Compound	Space group	Functional	Result
Ge3Te4	R-3m, no. 166	DFT (LDA)	modulus of rigidity (Hill average) 12.94 GPa; Hill Young's modulus E_H 35.21 GPa; second-order elastic constant C11 71.71 GPa; second-order elastic constant C12 43.97 GPa; second-order elastic constant C13 28.63 GPa; second-order elastic constant C33 47.83 GPa
germanium selenide (GeSe)	C2/m, no. 12	rVV10	modulus of rigidity (Hill average) 19.70 GPa; Hill Young's modulus E_H 48.93 GPa; Poisson's ratio (Hill) 0.242